Simulation summary

At the vdW-DF-cx level, GeF4 (I-43m) (at 6 GPa) shows a minimum optical phonon frequency ω<sub>min</sub> at the Γ point (imaginary modes negative) of 135.7 1/cm.
According to PET-OMat-S (machine-learned potential), CuGeP<sub>2</sub> (I-42d, tetragonal) (+1% biaxial strain in the (001) plane) has a minimum optical phonon frequency ω<sub>min</sub> at the Γ point (imaginary modes negative) of 96.14 1/cm.
At the vdW-DF-cx level, Sr2SCl2 (R-3m) (on the lattice of Sr2SBr2) shows a minimum optical phonon frequency ω<sub>min</sub> at the Γ point (imaginary modes negative) of 66.24 1/cm.
At the r²SCAN level, ZnN<sub>6</sub> (C2, monoclinic) (+3% uniaxial strain along [100], other dimensions held) shows a minimum optical phonon frequency ω<sub>min</sub> at the Γ point (imaginary modes negative) of 56.59 1/cm, an average high-frequency dielectric constant of 2.867 and a long-wavelength refractive index n<sub>∞</sub> averaged over polarisation directions of 1.693.